First-principles data

We ran DFT (r2SCAN) on Pd3 Pt1 Sb4 Sr2 (P4̄m2, No. 115) and found that its unscreened plasma energy of free electrons is 4.04 eV, its least unscreened plasma energy over polarisations is 2.26 eV, its lowest plasmon is 13.45 eV, its plasmonic quality −ε1/ε2 at 633 nm is 0.68, its sunlight absorbed by an opaque piece is 40 % and its daylight through a 10 nm film is 52 %.
We ran DFT (r2SCAN) on Ru5 Sc4 V1 (P4/mmm, No. 123) and found that its unscreened plasma energy of free electrons is 5.54 eV, its least unscreened plasma energy over polarisations is 3.78 eV, its lowest plasmon is 11.03 eV, its sunlight absorbed by an opaque piece is 40 %, its daylight through a 10 nm film is 21 % and its width of hyperbolic range is 0.00 eV.
We ran DFT (r2SCAN) on In1 La3 O3 (C2/m, No. 12) and found that its unscreened plasma energy of free electrons is 2.02 eV, its least unscreened plasma energy over polarisations is 0.33 eV, its lowest plasmon is 13.12 eV, its sunlight absorbed by an opaque piece is 62 %, its daylight through a 10 nm film is 49 % and its width of hyperbolic range is 0.80 eV.
We ran DFT (r2SCAN) on Ca3 Ga2 Zn1 (P4/mmm, No. 123) and found that its unscreened plasma energy of free electrons is 6.08 eV, its lowest plasmon is 11.69 eV, its plasmonic quality −ε1/ε2 at 633 nm is 0.92, its sunlight absorbed by an opaque piece is 30 %, its daylight through a 10 nm film is 40 % and its width of hyperbolic range is 0.00 eV.
When Mg6AuGa2 (P-62m) is calculated with DFT (r2SCAN), the unscreened plasma energy of free electrons is 5.19 eV, the least unscreened plasma energy over polarisations is 4.68 eV, the lowest plasmon is 11.25 eV, the plasmonic quality −ε1/ε2 at 633 nm is 0.97, the sunlight absorbed by an opaque piece is 24 % and the daylight through a 10 nm film is 16 %.
When La8 Zn1 (I4/mmm, No. 139) is calculated with DFT (r2SCAN), the unscreened plasma energy of free electrons is 3.38 eV, the least unscreened plasma energy over polarisations is 3.04 eV, the lowest plasmon is 9.65 eV, the plasmonic quality −ε1/ε2 at 633 nm is 0.87, the sunlight absorbed by an opaque piece is 25 % and the daylight through a 10 nm film is 19 %.
When Au8 Sr1 Zn4 (I4/mmm, No. 139) is calculated with DFT (r2SCAN), the unscreened plasma energy of free electrons is 5.97 eV, the least unscreened plasma energy over polarisations is 5.83 eV, the plasmonic quality −ε1/ε2 at 633 nm is 1.4, the sunlight absorbed by an opaque piece is 22 %, the daylight through a 10 nm film is 28 % and the width of hyperbolic range is 0.00 eV.
When MnRhAs2 (P-3m1) is calculated with DFT (r2SCAN), the unscreened plasma energy of free electrons is 4.81 eV, the least unscreened plasma energy over polarisations is 4.51 eV, the lowest plasmon is 19.21 eV, the sunlight absorbed by an opaque piece is 43 %, the daylight through a 10 nm film is 25 % and the width of hyperbolic range is 0.00 eV.